Simulation summary

MgLa$_3$Ce$_3$Sn (P$\bar{4}$m2) (+3% (110) biaxial strain) was studied in PBEsol, where its ε$_{zz}$ (z normal to the (110) plane) equals -1.495 %.